At the PBEsol level, hafnium replacing indium in NaCl-type InSe (1 of 16 replaced) shows an electronic DOS in a window of about ±0.4 eV centered on the Fermi energy of 0.425 states/eV per atom.
At the BEEF-vdW level, a neutral aluminum vacancy (5-fold site) in LaAl4 in I4/mmm (periodic cell with 25 atoms) shows an electronic DOS in a window of about ±0.4 eV centered on the Fermi energy of 0.485 states/eV per atom.
At the r2SCAN+SOC level, a neutral arsenic antisite on the platinum site in MgPtAs in F-43m (periodic cell with 48 atoms) (remark: doubtful) shows an electronic DOS in a window of about ±0.4 eV centered on the Fermi energy of 0.351 states/eV per atom.
At the PBEsol level, a two-dimensional structure of MnSbTe shows an electronic DOS in a window of about ±0.4 eV centered on the Fermi energy of 0.546 states/eV per atom, a spin polarization near the Fermi level of -12.84 % and a largest atomic spin magnetic moment of 2.655 μ_B.
According to HSE06, a neutral Ni interstitial in La4Pt3Ni in Pmm2 (32-atom cell) has an electronic DOS in a window of about ±0.4 eV centered on the Fermi energy of 0.612 states/eV per atom.
At the PBEsol level, phosphorus replacing selenium (next to 1 Bi and 3 In) in In2BiSe4 in Imma (1 of 16 replaced) shows an electronic DOS in a window of about ±0.4 eV centered on the Fermi energy of 0.214 states/eV per atom.
At the r²SCAN level, palladium replacing copper in Mg3Y3Cu2Zn in P31m (1 of 6 replaced) shows an electronic DOS in a window of about ±0.4 eV centered on the Fermi energy of 0.715 states/eV per atom.
According to PBEsol, arsenic replacing germanium in Hf3Ru4Ge in Pmmm (1 of 4 replaced) has an electronic DOS in a window of about ±0.4 eV centered on the Fermi energy of 0.320 states/eV per atom.
At the r²SCAN level, manganese replacing cobalt (site 2 of 4) in Co4PtNi3 in R3m (doped with 6.25% manganese) shows an electronic DOS in a window of about ±0.4 eV centered on the Fermi energy of 0.973 states/eV per atom, a spin polarization near the Fermi level of -70.22 %, a total spin moment per cell of 40.68 μ_B and a largest atomic spin magnetic moment of 3.515 μ_B.
At the LDA level, nitrogen replacing selenium (next to 3 Mg and 3 Sc) in MgScSe2 in P-3m1 (1 of 18 replaced) shows an electronic DOS in a window of about ±0.4 eV centered on the Fermi energy of 0.340 states/eV per atom.
At the SCAN level, a neutral Ge-on-C antisite (site 2 of 3) in Ge4Si5C3 in P3m1 (36-atom cell) shows an electronic DOS in a window of about ±0.4 eV centered on the Fermi energy of 0.142 states/eV per atom.
According to MS-PBEl, a neutral titanium vacancy (site 1 of 3) in Ti5Ru6Al in Immm (periodic cell with 24 atoms) has an electronic DOS in a window of about ±0.4 eV centered on the Fermi energy of 0.578 states/eV per atom.